DFT results

| Crystal | Case | Method | Remark | Largest displacement of O from its ideal site [Å] |
|---|---|---|---|---|
| rock-salt MgO with 2 Sc for Mg and 2 Li for Mg in 16 formula units | lowest arrangement found, stress-free, space group C2/m | r²SCAN+rVV10 | not checked against measurements | 0.09 |
| SrZrO₃ (perovskite, 8 f.u.) with Bi-for-Sr substitution (×2) and Sr vacancy (×1) | lowest in energy of the configurations tested, no applied stress, space group Pm | r²SCAN+rVV10 | not checked against measurements | 0.58 |